formula	system	functional	remark	result
ferroelectric orthorhombic (Pca2_1) Hf0.5Zr0.5O2(111) sandwiched between short-circuited Pt(111) electrodes	6 cation planes thick, ordered alloy, fcc Pt strained to fit the film, abrupt single-domain model, polarization counted from cubic fluorite, with 1/2 O removed and 1/2 N added for each outermost cation at its top interface, at the top electrode	PBEsol on r2SCAN+rVV10 geometries	the same calculation in r2SCAN+rVV10 missed its lab check; an electrode reconstructed; includes any change in the interface's bonding	switching-induced shift of the electron injection barrier (P away from minus toward the electrode) -0.12 eV
a shorted capacitor of wurtzite Al0.67Sc0.33N (0001) between Ti-ended TiN(111) electrodes	8 cation planes thick, ordered alloy with zigzag chains of the rarer cation, rock-salt TiN strained to fit the film, abrupt single-domain model, with Mo in place of the metal of the electrode's first plane at its top interface, at the bottom electrode	PBEsol with a finer k-mesh on r2SCAN+rVV10 geometries	the same calculation in r2SCAN+rVV10 missed its lab check; the electrode is strained by up to 5.6%; an electrode reconstructed; includes any change in the interface's bonding	switching-induced shift of the electron injection barrier (P away from minus toward the electrode) -0.92 eV
wurtzite-phase GaN(0001) capacitor with NiO2-terminated LaNiO3(001) top and bottom electrodes shorted together	film of 8 cation planes, electrodes of cubic perovskite LaNiO3 strained to match it, single polarization domain	LDA on r2SCAN+rVV10 geometries	the same calculation in r2SCAN+rVV10 missed its lab check; an electrode reconstructed; an interface reacted; sensitive to spin; includes any change in the interface's bonding	switching-induced shift of the electron injection barrier (P away from minus toward the electrode) 0.05 eV
shorted capacitor of polar (Pca21) Hf0.5Zr0.5O2 (001) on Ti-ended TiN(111) and under Ir(111)	8 cation planes thick, ordered alloy, rock-salt TiN and fcc Ir strained to fit the film, abrupt single-domain model, polarization counted from cubic fluorite, at the top electrode	RPBE on r2SCAN+rVV10 geometries	the same calculation in r2SCAN+rVV10 missed its lab check; the top electrode is strained by up to 6.9%; includes any change in the interface's bonding	switching-induced shift of the electron injection barrier (P away from minus toward the electrode) -0.81 eV
ferroelectric o-phase (Pca21) Hf0.5Zr0.5O2 (001) layer between two grounded Ta-terminated TaC (111) contacts	d = 8 cation planes, ordered cation sublattice, B1-phase TaC strained to be commensurate with the film, one domain, abrupt junctions, P referred to the cubic fluorite parent phase	PBEsol with a finer k-mesh on r2SCAN+rVV10 geometries	the same calculation in r2SCAN+rVV10 missed its lab check; includes any change in the interface's bonding	switching-induced shift of the electron injection barrier (P away from minus toward the electrode) -0.71 eV
ferroelectric o-phase (Pca21) Hf0.5Zr0.5O2 (001) layer between two grounded B-terminated TiB2 (0001) contacts	t_FE = 8 cation layers, ordered alloy, TiB2 (AlB2 type) strained to match the FE, single domain, abrupt electrode/FE interfaces, P = 0 for cubic fluorite	LDA on r2SCAN+rVV10 geometries	the same calculation in r2SCAN+rVV10 missed its lab check; includes any change in the interface's bonding	switching-induced shift of the electron injection barrier (P away from minus toward the electrode) -0.94 eV
ferroelectric o-phase (Pca21) ZrO2 (001) layer between two grounded Ti-terminated TiN (111) contacts	8 cation planes thick, rock-salt TiN strained to fit the film, abrupt single-domain model, polarization counted from cubic fluorite, with 1/2 O added for each outermost cation at its top interface, at the top electrode	PBEsol with a finer k-mesh on r2SCAN+rVV10 geometries	the same calculation in r2SCAN+rVV10 missed its lab check; a band edge is near the Fermi level in r2SCAN+rVV10, so carriers may spill into the film; electrons in the film probably pin an interface's barrier; includes any change in the interface's bonding	switching-induced shift of the electron injection barrier (P away from minus toward the electrode) 0.17 eV
hexagonal wurtzite GaN(0001) slab between the V-terminated (111) surfaces of two VN electrodes shorted together	8-cation-layer monodomain film, rock-salt VN electrodes strained to match it	PBEsol on r2SCAN+rVV10 geometries	the same calculation in r2SCAN+rVV10 missed its lab check; an interface reacted; carriers spilled into the film in r2SCAN+rVV10, so barriers and fields reflect a pinned band edge, not the interface; includes any change in the interface's bonding	switching-induced shift of the electron injection barrier (P away from minus toward the electrode) -1.99 eV
ferroelectric o-phase (Pca21) Hf0.5Zr0.5O2 (001) layer between two grounded W (110) contacts	8 cation planes thick, ordered alloy, bcc W strained to fit the film, abrupt single-domain model, polarization counted from cubic fluorite, with Al in place of all the outermost cations and 1/2 O removed for each outermost cation at its top interface, at the bottom electrode	r2SCAN+rVV10	this method missed its lab check; includes any change in the interface's bonding	switching-induced shift of the electron injection barrier (P away from minus toward the electrode) -0.54 eV; effective interfacial screening length -0.045 Å
polar orthorhombic Hf0.5Zr0.5O2(001) thin film (space group Pca2_1) with silicon-terminated WSi2(001) top and bottom electrodes shorted together	8 cation planes thick, ordered alloy, tetragonal WSi2 strained to fit the film, abrupt single-domain model, polarization counted from cubic fluorite	r2SCAN+rVV10	this method missed its lab check; includes any change in the interface's bonding	switching-induced shift of the electron injection barrier (P away from minus toward the electrode) -0.90 eV; effective interfacial screening length -0.061 Å
(0001)-oriented wurtzite-type Al0.86B0.14N between Ru(0001) electrodes at zero bias	8 cation layers thick, ordered alloy with zigzag minority-cation chains, hcp Ru strained to match the film, single domain	TASK on r2SCAN+rVV10 geometries	the same calculation in r2SCAN+rVV10 missed its lab check; an interface reacted; includes any change in the interface's bonding	switching-induced shift of the electron injection barrier (P away from minus toward the electrode) -0.68 eV
a shorted capacitor of wurtzite Zn0.67Mg0.33O (0001) between Ti(0001) electrodes	8 cation planes thick, ordered alloy with zigzag chains of the rarer cation, hcp Ti strained to fit the film, single domain	PBEsol with a finer k-mesh on r2SCAN+rVV10 geometries	the same calculation in r2SCAN+rVV10 missed its lab check; an electrode reconstructed; an interface reacted; a band edge is near the Fermi level in r2SCAN+rVV10, so carriers may spill into the film; includes any change in the interface's bonding	switching-induced shift of the electron injection barrier (P away from minus toward the electrode) -0.18 eV
ferroelectric orthorhombic (Pca2_1) Hf0.5Zr0.5O2(111) sandwiched between short-circuited Ir(111) electrodes	6 cation planes thick, ordered alloy, fcc Ir strained to fit the film, abrupt single-domain model, polarization counted from cubic fluorite, with 1/2 O removed and 1/2 N added for each outermost cation at its top interface, at the bottom electrode	r2SCAN+rVV10	this method missed its lab check; includes any change in the interface's bonding	switching-induced shift of the electron injection barrier (P away from minus toward the electrode) -0.19 eV; effective interfacial screening length -0.028 Å
hexagonal wurtzite Zn0.67Mg0.33O(0001) slab between the Al-terminated (001) surfaces of two RuAl electrodes shorted together	8 cation layers thick, ordered alloy with zigzag minority-cation chains, CsCl-type RuAl strained to match the film, abrupt interfaces, single domain	PBEsol on r2SCAN+rVV10 geometries	the same calculation in r2SCAN+rVV10 missed its lab check; the electrode is strained by up to 5.9%; sensitive to the k-mesh; carriers spilled into the film in r2SCAN+rVV10, so barriers and fields reflect a pinned band edge, not the interface; includes any change in the interface's bonding	switching-induced shift of the electron injection barrier (P away from minus toward the electrode) 0.31 eV
shorted MFM stack of RuAl(110)/o-Hf0.5Zr0.5O2(001) (Pca21)/RuAl(110)	8 cation planes thick, ordered alloy, CsCl-type RuAl strained to fit the film, abrupt single-domain model, polarization counted from cubic fluorite, with 1/2 O added for each outermost cation at its top interface, at the top electrode	LDA on r2SCAN+rVV10 geometries	the same calculation in r2SCAN+rVV10 missed its lab check; includes any change in the interface's bonding	switching-induced shift of the electron injection barrier (P away from minus toward the electrode) -0.03 eV
shorted MFM stack of RhAl(110)/o-HfO2(001) (Pca21)/RhAl(110)	8-cation-layer monodomain film, abrupt interfaces, CsCl-type RhAl electrodes strained to match, cubic fluorite as the polarization reference	RPBE on r2SCAN+rVV10 geometries	the same calculation in r2SCAN+rVV10 missed its lab check; includes any change in the interface's bonding	switching-induced shift of the electron injection barrier (P away from minus toward the electrode) -0.63 eV